Computed values

When monoclinic Mo3S2Te2 in C2/m, #12 is calculated with MACE-MPA-0 (machine-learned potential) (remark: without LO-TO splitting), the maximum zone-center phonon frequency (no LO-TO splitting) is 325 1/cm.

When triclinic C18H12N2S2 in P-1, #2 is calculated with r2SCAN+D3(BJ) (remark: without LO-TO splitting), the maximum zone-center phonon frequency (no LO-TO splitting) is 3296 1/cm.

We ran DFT (PBEsol) on orthorhombic AsGa5Sb2Te3 in Pmm2, #25 (remark: without LO-TO splitting) and found that its maximum zone-center phonon frequency (no LO-TO splitting) is 251 1/cm.

We ran DFT (PBEsol) on tetragonal AgCo in P4/nmm, #129 (remark: without LO-TO splitting) and found that its maximum zone-center phonon frequency (no LO-TO splitting) is 267 1/cm.

We ran MACE-MPA-0+D3(BJ) (machine-learned potential) on monoclinic BaCs2Pb2Te4 in C2/m, #12 (remark: without LO-TO splitting) and found that its maximum zone-center phonon frequency (no LO-TO splitting) is 131 1/cm.

When IrBiO4 in C2/c is calculated with MACE-MPA-0 (machine-learned potential) (remark: without LO-TO splitting), the maximum zone-center phonon frequency (no LO-TO splitting) is 644 1/cm.

When monoclinic C8H18N2O4 in C2/m, #12 is calculated with rVV10 (remark: without LO-TO splitting), the maximum zone-center phonon frequency (no LO-TO splitting) is 3046 1/cm.

We ran r2SCAN+D3(BJ) on rhombohedral AsCl3 in R-3, #148 (remark: without LO-TO splitting) and found that its maximum zone-center phonon frequency (no LO-TO splitting) is 394 1/cm.